Simulation summary

[DD-r2SCANH] CsMgIrCl6 in P312: computed smallest valence-to-conduction band gap at the same k-point = 5.707 eV, median optical excitation energy = 12.85 eV